Within LDA, In2 Mg1 S1 Se1 Te2 (No. 7) (remark: doubtful: it includes the strain energy of another functional's geometry) is found to have a ΔE_f of -0.57 eV/atom.